r2SCAN meta-GGA predicts that an H at an O vacancy site in amorphous In Sn oxide with In and Sn in the atomic ratio 5:1 (remark: a learned potential made the glass; not checked against measurements) has a site-to-site variation (standard deviation) of the reaction energy per H, vacancy (q = 0) filled from H2 gas to give the filled vacancy (q = +1), Fermi level at CBM of 0.97 eV and a site-to-site variation (standard deviation) of the reaction energy per H, vacancy (q = +2) filled from H2 gas to give the filled vacancy (q = +1), Fermi level at CBM of 0.41 eV.